- zinc-blende GaAs (F-43m), Au on Ga's site, in its lowest form at each charge: DD-r2SCAN double acceptor level (-/2-) above E$_v$ 0.76 eV, pressure derivative of the (-1/-2) level position above the valence-band maximum 12 meV/GPa, pressure dependence of the (-1/-2) level depth below E$_C$, d(E$_C$ − E$_T$)/dP 102 meV/GPa
- α-Si3N4 (P31c), interstitial Al: HSE06 (remark: a lower state may be missing; a charge may not be stable; an unsure finite-size correction; the carriers may be the host's own; the host's gap may be too narrow; this method missed its lab check) transition level (3-/5-) above E$_v$ 5.88 eV, transition level (3-/5-) below E$_c$ 0.26 eV
- θ-Al$_2$O$_3$, complex formed by Hf replacing Al and an O monovacancy, global-minimum configuration found for each charge state: HSE06 (remark: not checked against measurements) donor level (+/0) above E$_v$ 4.51 eV, pressure derivative of the (+1/0) level position above the valence-band maximum -4 meV/GPa, pressure dependence of the (+1/0) level depth below E$_C$, d(E$_C$ − E$_T$)/dP 50 meV/GPa
- Si2CN4 (Aea2), interstitial Ar: DD-RSH-CAM (remark: the carriers may be the host's own; a lower state may be missing; a charge may not be stable; this method missed its lab check) transition level (0/2-) above E$_v$ 5.84 eV, transition level (0/2-) below E$_c$ 1.62 eV, transition level (2-/4-) above E$_v$ 6.63 eV, transition level (2-/4-) below E$_c$ 0.83 eV
- O_i in a-Ga-Zn-O (Ga:Zn = 5:1), site whose relaxed q = 0 state is a peroxy group, bonds in Å: first O to Ga 1.98 and Zn 2.02, second O to Ga 1.89 and Zn 2.06: HSE06 (remark: a learned potential made the glass; not checked against measurements, and a related check on crystals missed; one site in one model; includes a lasting rearrangement of the glass) transition level (0/2-) above E$_v$ 1.82 eV
- rutile TiO$_2$, Rh replacing Ti, spin-polarized, total moment 3 μB at charge state +2 and 2 μB at charge state +1: HISS (remark: depends on the cell's size; the host itself traps this carrier about as well; this method missed its lab check) double donor level (2+/+) above E$_v$ 0.76 eV, double donor level (2+/+) below E$_c$ 3.40 eV
- diamond cubic Si (Fd-3m), Pt on Si's site next to Se on Si's site, net spin 0 μB at charge +2 and 1 μB at charge +1: HISS (remark: this method missed its lab check) double donor level (2+/+) above E$_v$ 0.40 eV, double donor level (2+/+) below E$_c$ 1.02 eV
- zircon-type ZrSiO$_4$, complex formed by P replacing Si and P replacing Si, global-minimum configuration found for each charge state: DD-r2SCAN (remark: the pair may not be bound; not checked against measurements) transition level (2+/0) above E$_v$ 6.27 eV, pressure derivative of the (+2/0) level position above the valence-band maximum 18 meV/GPa, pressure dependence of the (+2/0) level depth below E$_C$, d(E$_C$ − E$_T$)/dP 9 meV/GPa
- quartz (SiO$_2$) (P3$_2$21), complex formed by Hf replacing Si and an interstitial F atom, spin state with total moment 1 μB for defect charge 0 and 0 μB for defect charge -1, metastable form of the defect at charge -1: DD-r2SCAN acceptor level (0/-) above E$_v$ 3.66 eV, acceptor level (0/-) below E$_c$ 6.92 eV
- wurtzite AlN (P63mc), B on Al's site next to a vacancy of N, net spin 0 μB at charge +3 and 1 μB at charge +2: DD-r2SCAN triple donor level (3+/2+) above E$_v$ 1.80 eV, triple donor level (3+/2+) below E$_c$ 4.85 eV
- Co atom dissolved interstitially in amorphous AlN, cell average, taking the minimum-energy configuration from each cell: PBEsol on r2SCAN geometries (remark: not checked against measurements; a learned potential made the glass; this method may prefer other sites) acceptor level (0/-) above E$_v$ 2.09 eV
- wurtzite GaN, complex formed by Ca replacing Ga and Mn replacing Ga, spin-polarized, total moment 3 μB at charge state 0 and 4 μB at charge state -1: r2SCAN (remark: this method missed its lab check) acceptor level (0/-) above E$_v$ 1.27 eV, acceptor level (0/-) below E$_c$ 1.09 eV
- MgZnSe$_2$ (P$\bar{4}$m2), P replacing Zn, ordered phase of the alloy: r2SCAN+rVV10 with HSE06 band edges (remark: a charge may not be stable; an unsure finite-size correction; the host's gap may be too narrow) triple donor level (3+/2+) above E$_v$ 0.27 eV, triple donor level (3+/2+) below E$_c$ 2.67 eV
- ZnInGaO$_4$ (R3m), interstitial Pt atom: HSE06 (remark: a lower state may be missing; spin-orbit coupling matters here, and is left out; less sure for a partly filled d or f shell; the host's gap may be too narrow; this method missed its lab check) transition level (2+/0) above E$_v$ 2.41 eV, transition level (2+/0) below E$_c$ 0.64 eV
- monoclinic ZrO$_2$, Pd replacing Zr, spin-polarized, total moment 1 μB at charge state -3 and 0 μB at charge state -4: HSE06 (remark: it has rearranged away from the named sites) transition level (3-/4-) above E$_v$ 4.57 eV, transition level (3-/4-) below E$_c$ 0.72 eV
- InAl$_7$N$_8$ (Cm), Ce replacing Al, chemically ordered alloy, 2a site, 4 N neighbors, mean bond length 1.91 Å: r2SCAN with HSE06 band edges (remark: less sure for a partly filled d or f shell; the host's gap may be too narrow; not checked against measurements) donor level (+/0) above E$_v$ 2.60 eV, donor level (+/0) below E$_c$ 1.93 eV
- tetragonal BaTiO$_3$, Gd replacing Ti: r2SCAN with HSE06 band edges + a polaron self-interaction correction (remark: the perfect host is probably unstable at 0 K; a charge may not be stable; the host's gap is unsure; the carriers probably lie mostly on the host's atoms; this method missed its lab check; 4f levels left out) acceptor level (0/-) above E$_v$ 0.35 eV, acceptor level (0/-) below E$_c$ 2.95 eV
- HfSiO4 (I41/amd), Pb on Si's site: HSE06 (remark: spin-orbit coupling matters here, and is left out; the host's gap may be too narrow) transition level (0/2-) above E$_v$ 4.38 eV, transition level (0/2-) below E$_c$ 2.86 eV
- rutile GeO$_2$ (P4$_2$/mnm), Fe replacing Ge, global-minimum configuration found for each charge state: DD-r2SCAN (remark: not checked against measurements) acceptor level (0/-) above E$_v$ 1.43 eV, pressure derivative of the (0/-1) level position above the valence-band maximum 40 meV/GPa, pressure dependence of the (0/-1) level depth below E$_C$, d(E$_C$ − E$_T$)/dP 12 meV/GPa
- MgAl$_2$O$_4$ spinel (Fd$\bar{3}$m), interstitial W atom: DD-RSH-CAM (remark: a lower state may be missing; the guest may have taken a host atom's site; spin-orbit coupling matters here, and is left out; less sure for a partly filled d or f shell; an unsure finite-size correction; the host's gap may be too wide; this method missed its lab check) transition level (6+/5+) above E$_v$ 2.07 eV, transition level (6+/5+) below E$_c$ 7.16 eV
- free-standing single layer of 1T-ZrS$_2$ with one adsorbed sulfur atom: HSE06 (remark: one charge is never the lowest in HSE06 (negative U); a charge is only barely stable; such values missed their lab check) double acceptor level (-/2-) above E$_v$ 1.78 eV, double acceptor level (-/2-) below E$_c$ 0.27 eV
- 4H-SiC, complex formed by Cl replacing C and a Si monovacancy, global-minimum configuration found for each charge state: r2SCAN (remark: not checked against measurements) acceptor level (0/-) above E$_v$ 1.60 eV, pressure derivative of the (0/-1) level position above the valence-band maximum 1 meV/GPa, pressure dependence of the (0/-1) level depth below E$_C$, d(E$_C$ − E$_T$)/dP 2 meV/GPa
- InAl$_3$As$_4$ (P$\bar{4}$3m), interstitial F atom, ordered phase of the alloy: r2SCAN with HSE06 band edges (remark: a lower state may be missing) transition level (+/-) above E$_v$ 0.25 eV, transition level (+/-) below E$_c$ 1.90 eV
- MgO (Fm-3m), Tc on Mg's site, net spin 2 μB at charge +3 and 3 μB at charge +2: DD-r2SCAN triple donor level (3+/2+) above E$_v$ 0.79 eV, triple donor level (3+/2+) below E$_c$ 7.83 eV